Computed values

According to PBEsol, As₃Cd₂PPbSn in P1, no. 1 (+3% isotropic strain within the (001) plane) has a lattice constant a of 6.251 Å, a lattice constant b of 6.292 Å, a lattice constant c of 7.299 Å, a density of 5.854 g/cm³, a mean distance to the nearest neighbour of 2.602 Å and a shortest distance from Sn to its first shell of neighbours of 2.549 Å. According to HSE06, In2AlGaSe6 in P1 has a lattice constant a of 6.992 Å, a lattice constant b of 7.007 Å, a lattice constant c of 7.015 Å, a density of 4.792 g/cm³, a mean distance to the nearest neighbour of 2.413 Å and a shortest distance from Se to its first shell of neighbours of 2.322 Å. According to r²SCAN, Pb₃Se₃SnTe in Amm2, no. 38 has a lattice constant a of 4.404 Å, a lattice constant b of 12.48 Å, a lattice constant c of 8.805 Å and a density of 7.583 g/cm³. According to r2SCAN+D3(BJ), CH₈N₄O₄S in P1̄, no. 2 (P = 0.5 GPa) has a lattice constant a of 5.864 Å, a lattice constant b of 7.348 Å, a lattice constant c of 7.573 Å, a density of 1.918 g/cm³, a mean distance to the nearest neighbour of 1.172 Å and a shortest distance from H to its first shell of neighbours of 1.012 Å. According to r²SCAN, copper aluminum selenide in R3m, no. 160 has a lattice constant a of 3.973 Å, a lattice constant c of 19.16 Å, a density of 4.726 g/cm³ and a mean distance to the nearest neighbour of 2.363 Å. Experimentally, CuAlSe2 (chalcopyrite, I-42d) has a density of 4.69 g/cm³ (298 K). According to r²SCAN, AlCu₃Nb in Cmcm, no. 63 (under uniaxial strain of -1.5% in the [001] direction) has a lattice constant a of 4.126 Å, a lattice constant b of 15.87 Å, a lattice constant c of 4.097 Å, a density of 7.686 g/cm³, a mean distance to the nearest neighbour of 2.557 Å and a shortest distance from Nb to its first shell of neighbours of 2.626 Å. At the HSE06 level, SrCaMg4O6 in C2/m (+0.5% biaxial strain in the (001) plane) shows a lattice constant a of 5.290 Å, a lattice constant b of 10.55 Å, a lattice constant c of 5.249 Å, a density of 3.733 g/cm³, a mean distance to the nearest neighbour of 2.107 Å and a shortest distance from Ca to its first shell of neighbours of 2.625 Å. At the r²SCAN level, PtCu6In in P-6m2 (at 10 GPa) shows a lattice constant a of 5.209 Å, a lattice constant c of 4.225 Å, a density of 11.56 g/cm³, a mean distance to the nearest neighbour of 2.538 Å, a shortest distance from Cu to its first shell of neighbours of 2.483 Å and a longest distance from Cu to its first shell of neighbours of 2.726 Å. At the HSE06 level, ordered In₀.₂Ga₀.₈P₀.₈Sb₀.₂ in Imm2, no. 44 (+1% isotropic strain within the (001) plane) shows a lattice constant a of 4.029 Å, a lattice constant b of 20.42 Å, a lattice constant c of 5.592 Å, a density of 4.614 g/cm³, a mean distance to the nearest neighbour of 2.420 Å and a shortest distance from Sb to its first shell of neighbours of 2.634 Å. At the r²SCAN level, ordered Mg₀.₂Hg₀.₈S in P3m1, no. 156 (under uniaxial strain of -3% in the [11̄00] direction) shows a lattice constant a of 4.089 Å, a lattice constant c of 34.09 Å, a density of 6.494 g/cm³, a mean distance to the nearest neighbour of 2.530 Å, a shortest distance from Mg to its first shell of neighbours of 2.442 Å and a longest distance from Mg to its first shell of neighbours of 2.496 Å. According to HSE06, AsB₄P₂Sb in Pm, no. 6 has a lattice constant a of 5.815 Å, a lattice constant b of 3.340 Å, a lattice constant c of 11.09 Å, a density of 4.653 g/cm³, a mean distance to the nearest neighbour of 2.005 Å and a β of the conventional cell of 90.07 °. According to r²SCAN, CaAl2Po4 in I422 has a lattice constant a of 8.398 Å, a lattice constant c of 6.882 Å, a density of 6.363 g/cm³ and a mean distance to the nearest neighbour of 2.848 Å. At the r2SCAN+D3(BJ) level, Mo₂ReS₄Se₂ in Cm, no. 8 (+0.75% isotropic strain within the (001) plane) shows a lattice constant a of 12.68 Å, a lattice constant b of 3.263 Å, a lattice constant c of 9.673 Å, a density of 6.448 g/cm³, a mean distance to the nearest neighbour of 2.413 Å and a shortest distance from Se to its first shell of neighbours of 2.524 Å. At the PBEsol level, AgAsF₄ in Pmn2₁, no. 31 shows a lattice constant a of 3.402 Å, a lattice constant b of 6.073 Å, a lattice constant c of 7.436 Å, a density of 5.593 g/cm³ and a mean distance to the nearest neighbour of 2.072 Å. According to PBEsol, NpSi2 in C2/c (+3% biaxial strain in the (010) plane) has a lattice constant a of 5.652 Å, a lattice constant b of 5.426 Å, a lattice constant c of 7.746 Å, a density of 8.775 g/cm³, a mean distance to the nearest neighbour of 2.527 Å and a shortest distance from Np to its first shell of neighbours of 2.955 Å. As measured, unstrained NpSi2 (tetragonal, C_c (ThSi2 type), I41/amd) has a density of 9.03 g/cm³ (calculated from lattice constants, X-ray). At the PBEsol level, RbCrTeO6 in P312 (at 10 GPa) shows a lattice constant a of 5.073 Å, a lattice constant c of 5.299 Å, a density of 5.077 g/cm³, a mean distance to the nearest neighbour of 1.937 Å, a shortest distance from Te to its first shell of neighbours of 1.931 Å and a longest distance from Te to its first shell of neighbours of 1.931 Å.